Computed values

DD-r2SCAN run on alpha-quartz SiO2 in P3221, P-for-Si substitution paired with an interstitial H atom (P(Si)–H(i)), net spin 0 μB at charge +2 and 1 μB at charge +1 (remark: it has rearranged away from the named sites; one charge is never the lowest (negative U); the pair isn't bound at some charges; one vibration describes it poorly; such values missed their lab check) finished: Huang-Rhys parameter for charge state +2, from the relaxed geometry of charge state +1 = 72, effective phonon energy at charge +2, +2/+1 configuration coordinate = 68 meV, effective phonon energy at charge +1, +2/+1 configuration coordinate = 41 meV